[DD-r2SCANH with spin-orbit coupling] Zn2Si2As3P (space group C2): excess of the least direct gap over the band gap by DD-r2SCANH = 0.00 eV
[DD-r2SCANH with spin-orbit coupling] trigonal ordered Cd0.2Zn0.8S (space group P3m1): excess of the least direct gap over the band gap by DD-r2SCANH = 0.00 eV
[DD-r2SCANH with spin-orbit coupling] SrZnO2 (space group Pnma): excess of the least direct gap over the band gap by DD-r2SCANH = 0.00 eV
[DD-r2SCANH with spin-orbit coupling] tetragonal ZnBeTe2 (space group I-42d): excess of the least direct gap over the band gap by DD-r2SCANH = 0.07 eV